## BiFeO3 [R-3c]
r2SCAN+U results
largest spin moment within a sphere: 3.94 μB
mean spin splitting in the top 1 eV of filled states: 0.069 eV
mean spin splitting in the bottom 1 eV of empty states: 0.016 eV
best other order less best altermagnet: 63 meV per magnetic atom
experiment: BiFeO3 (R3c): ordered moment 3.8 μB (for Fe, approximate)

## EuNa$_{10}$Sn$_{12}$ [I$\bar{4}$3m, no. 217]
r2SCAN results
largest spin moment within a sphere: 6.87 μB

## Cu$_{2}$F$_{9}$HgK$_{3}$ [C2, no. 5]
r2SCAN+U results
largest spin moment within a sphere: 0.79 μB
best other order less best altermagnet: -4.8 meV per magnetic atom

## NiOPd [P4/mmm, no. 123]
r2SCAN results
largest spin moment within a sphere: 1.24 μB